Calculated properties

[PBEsol on rescaled RPBE geometries] Co [Fm-3m], vacancy-trapped argon, FM state, Ar 12-fold coordinated to Co (remark: not checked against measurements; the small cell strains the interstitial, raising its energy): binding energy of interstitial Ar to the vacancy (positive if they attract, without zero-point energy) = 5.23 eV, binding energy of interstitial Ar to the vacancy (positive if they attract, with zero-point energy from RPBE) = 5.27 eV